DFT results

With DFT-LDA, we obtain for Nb5TaGe4 [P4/m, no. 83] (remark: doubtful: the average over energy may be far from the value at the Fermi level itself, and can even change the other way) a N(E) within ~0.4 eV of E_F of 0.582 states/eV per atom.